{"compound": "tetragonal ScSbSe(110) surface", "space_group": "P4/nmm", "system": "thickness t = 5.4 Å", "method": "r²SCAN+rVV10", "work function [eV]": 3.50}
{"compound": "rhombohedral hafnium titanium vanadium nitride (Hf₂TiVN₄)", "space_group": "R3̄m", "system": "(112̄0) surface, thickness t = 6.2 Å", "method": "r2SCAN meta-GGA", "work function [eV]": 3.19}
{"compound": "Y5RuCu4", "space_group": "P4/mmm", "system": "(101) surface, 10.0 Å film", "method": "HSE06 hybrid DFT", "work function [eV]": 3.39}
{"compound": "LaIrZn intermetallic", "system": "film, in (112̄0) orientation,, roughly 11 Å in thickness, outermost Ir sites occupied by Ru", "method": "DFT (PBEsol)", "work function [eV]": 3.29}
{"compound": "Ti2Ta2NbRu5", "space_group": "P4/mmm", "system": "(110) surface, 8.6 Å film", "method": "r2SCAN meta-GGA", "work function [eV]": 4.64}
{"compound": "tetragonal yttrium ruthenium phosphide (YRu₄P₂)", "space_group": "P4₂/mnm", "system": "(001) surface, thickness t = 9.4 Å", "method": "HSE12s", "work function [eV]": 4.24}
{"compound": "tetragonal VNi intermetallic", "space_group": "P4/mmm", "system": "(110) surface, thickness t = 7.0 Å", "method": "DFT (PBEsol)", "work function [eV]": 4.49}
{"compound": "orthorhombic vanadium tungsten nitride (VW₃N₄)", "space_group": "Imm2", "system": "(100) surface, thickness t = 4.2 Å", "method": "r2SCAN meta-GGA", "work function [eV]": 4.19}
{"compound": "tetragonal strontium rhodium cobalt arsenide (SrRhCoAs₂)", "space_group": "I4̄m2", "system": "(100) surface, thickness t = 7.8 Å", "method": "r2SCAN meta-GGA", "work function [eV]": 4.03}
{"compound": "B2 ScIr(110) surface", "system": "thickness t = 6.8 Å", "method": "r2SCAN meta-GGA", "work function [eV]": 4.24}
{"compound": "Mg6MnGa2", "system": "(10-10) film, about 14 Å thick (on the ordered crystal's own axes), with Al for the outermost Ga", "method": "HSE06 hybrid DFT", "remark": "doubtful", "work function [eV]": 3.91}
{"compound": "SrMnIrP2", "space_group": "I-4m2", "system": "(100) surface, 5.9 Å film", "method": "r2SCAN meta-GGA", "remark": "doubtful", "work function [eV]": 3.67}
{"compound": "SrPd₂InSn intermetallic", "system": "film, in (100) orientation,, approximately 9 Å thick, indexed in the ordered unit cell, with Si on the outermost Sn sites", "method": "r2SCAN meta-GGA", "work function [eV]": 3.64}
{"compound": "Ba3O2", "space_group": "I41md", "system": "(110) surface, 10.9 Å film", "method": "TM", "work function [eV]": 2.10}
{"compound": "ScAl2Si2", "space_group": "P-3m1", "system": "(10-11) surface, 9.3 Å film", "method": "r²SCAN+rVV10", "work function [eV]": 3.72}
{"compound": "CaMgAu2", "space_group": "R-3m", "system": "(10-10) surface, 9.4 Å film", "method": "r2SCAN meta-GGA", "work function [eV]": 3.26}
{"compound": "tetragonal calcium nickel ruthenium germanide (CaNiRuGe₂)", "space_group": "I4̄m2", "system": "(100) surface, thickness t = 8.0 Å", "method": "vdW-DF3-opt2", "work function [eV]": 4.35}
{"compound": "trigonal SbSe₂", "space_group": "P3̄m1", "system": "ultrathin sheet, 1-layer", "method": "HSE06+D3(BJ)", "work function [eV]": 5.43}
{"compound": "orthorhombic ScPtGaAl intermetallic", "space_group": "Cmc2₁", "system": "(010) surface, thickness t = 9.7 Å", "method": "DFT (PBEsol)", "work function [eV]": 3.57}
{"compound": "LaMn2SiN", "space_group": "Cmcm", "system": "(100) surface, 5.7 Å film", "method": "DFT (PBEsol)", "remark": "not the ground state", "work function [eV]": 3.67}
{"compound": "tetragonal Y₄ScAg₅ intermetallic", "space_group": "P4/mmm", "system": "(110) surface, thickness t = 7.4 Å", "method": "HSE06 hybrid DFT", "work function [eV]": 3.25}
{"compound": "orthorhombic Ca₂LaIr intermetallic", "space_group": "Pnma", "system": "(100) surface, thickness t = 11.3 Å", "method": "HSEsol", "work function [eV]": 2.99}
{"compound": "tetragonal platinum monoboride(100) surface", "space_group": "I4/mmm", "system": "thickness t = 7.6 Å", "method": "DFT-LDA", "work function [eV]": 5.29}
{"compound": "Sc₂CoGa intermetallic", "system": "film, in (110) orientation,, roughly 9 Å in thickness, outermost Ga sites occupied by Ru", "method": "DFT (PBEsol)", "work function [eV]": 3.79}